{"formula": "Au3 Cs1 Te2", "sg": "No. 194", "xc": "r2SCAN", "mass density [g/cm³]": 6.72, "formation energy ΔE_cp relative to the most competing phases [meV atom⁻¹]": 49, "cohesive energy of the solid [eV/atom]": 2.99}
{"formula": "lithium iodide", "sg": "No. 194", "xc": "r2SCAN+rVV10", "mass density [g/cm³]": 4.21, "formation energy ΔE_cp relative to the most competing phases [meV atom⁻¹]": -936, "cohesive energy of the solid [eV/atom]": 2.90, "experiment": "LiI (Fm-3m): density 4.061 g/cm³ (single crystal, 298 K), cohesive energy 128 kcal/mol"}
{"formula": "Al2 Cd1 Ge1 N4", "sg": "No. 31", "xc": "r2SCAN", "mass density [g/cm³]": 5.24, "formation energy ΔE_cp relative to the most competing phases [meV atom⁻¹]": 23, "cohesive energy of the solid [eV/atom]": 4.76}
{"formula": "LaNiIn4", "sg": "Cmcm", "xc": "r2SCAN", "mass density [g/cm³]": 7.91, "formation energy ΔE_cp relative to the most competing phases [meV atom⁻¹]": -26, "cohesive energy of the solid [eV/atom]": 3.52, "density of states at the Fermi level [per eV per atom]": 0.37}
{"formula": "Cd2 Rb1 Sb3 Zn2", "sg": "No. 166", "xc": "r2SCAN+rVV10", "mass density [g/cm³]": 5.64, "formation energy ΔE_cp relative to the most competing phases [meV atom⁻¹]": 23, "cohesive energy of the solid [eV/atom]": 2.12}
{"formula": "RbRu3O6", "sg": "Cmcm", "xc": "r2SCAN+rVV10", "mass density [g/cm³]": 5.24, "formation energy ΔE_cp relative to the most competing phases [meV atom⁻¹]": 85, "cohesive energy of the solid [eV/atom]": 5.01, "density of states at the Fermi level [per eV per atom]": 0.23}
{"formula": "Bi2 Eu1 Mg5 Sb2", "sg": "No. 164", "xc": "r2SCAN", "mass density [g/cm³]": 5.41, "formation energy ΔE_cp relative to the most competing phases [meV atom⁻¹]": 6, "cohesive energy of the solid [eV/atom]": 2.66, "density of states at the Fermi level [per eV per atom]": 0.04}
{"formula": "manganous bromide", "sg": "No. 72", "xc": "r2SCAN+U+rVV10", "mass density [g/cm³]": 3.85, "experiment": "MnBr2 (P-3m1): density 4.385 g/cm³ (298 K, specific gravity 25/4 C)"}
{"formula": "manganese ditelluride", "sg": "No. 166", "xc": "r2SCAN+rVV10", "mass density [g/cm³]": 5.94, "formation energy ΔE_cp relative to the most competing phases [meV atom⁻¹]": 47, "cohesive energy of the solid [eV/atom]": 3.19, "density of states at the Fermi level [per eV per atom]": 0.46, "experiment": "MnTe2 (Pa-3): density 6.15 g/cm³ (from lattice constant)"}
{"formula": "Fe1 Mn1 Pd5 Zr1", "sg": "No. 107", "xc": "r2SCAN", "mass density [g/cm³]": 10.04, "formation energy ΔE_cp relative to the most competing phases [meV atom⁻¹]": 62, "cohesive energy of the solid [eV/atom]": 4.80, "density of states at the Fermi level [per eV per atom]": 0.20}
{"formula": "Be2 Re3 Si1 W3", "sg": "No. 189", "xc": "r2SCAN", "mass density [g/cm³]": 16.05, "cohesive energy of the solid [eV/atom]": 6.64, "density of states at the Fermi level [per eV per atom]": 0.451}
{"formula": "Al1 Li3 P2", "sg": "No. 122", "xc": "LAK", "mass density [g/cm³]": 1.88, "formation energy ΔE_cp relative to the most competing phases [meV atom⁻¹]": 13, "experiment": "Al1 Li3 P2 (orthorhombic CaF2 superstructure, Ibca): density 1.9 g/cm³ (pycnometry)"}
{"formula": "Cd1 Cu2 O2", "sg": "No. 122", "xc": "r2SCAN", "mass density [g/cm³]": 6.22, "formation energy ΔE_cp relative to the most competing phases [meV atom⁻¹]": 107, "cohesive energy of the solid [eV/atom]": 3.61}
{"formula": "Li3 Sn1", "sg": "No. 166", "xc": "PBE", "mass density [g/cm³]": 3.21, "formation energy ΔE_cp relative to the most competing phases [meV atom⁻¹]": 43, "cohesive energy of the solid [eV/atom]": 2.35, "density of states at the Fermi level [per eV per atom]": 0.30}
{"formula": "Na3MgAsS", "sg": "P21/m", "xc": "r2SCAN+rVV10", "mass density [g/cm³]": 2.60, "formation energy ΔE_cp relative to the most competing phases [meV atom⁻¹]": 21, "cohesive energy of the solid [eV/atom]": 2.90}
{"formula": "C2 Ce1 Na1 O6", "sg": "No. 26", "xc": "r2SCAN", "mass density [g/cm³]": 4.00, "cohesive energy of the solid [eV/atom]": 6.02}